crystal & system & functional & remark & result \\
\hline
amorphous 1:2:1 indium-gallium-zinc oxide & Zn atom (neighbours O at 1.94, 2.05, 2.07, 2.09 and 2.13 Å; nearest metal Ga at 2.83 Å), quenched, defect-free, sample ID 2 & r2SCAN meta-GGA & not checked against measurements; a learned potential made the glass & initial-state ΔBE(Zn 1s) vs. the Zn mean in the defect-free film -0.18 eV \\
potassium–osmium neutral-atom pair in isolation & lowest state found, E(AB) − E(A) − E(B) & scalar-relativistic CCSD(T) & not checked against measurements & E$_{int}$ at R = 0.5 Å 1934.3 eV; E$_{int}$ at R = 0.6 Å 1073.1 eV; E$_{int}$ at R = 0.7 Å 629.2 eV; E$_{int}$ at R = 0.8 Å 374.5 eV; E$_{int}$ at R = 0.9 Å 227.3 eV \\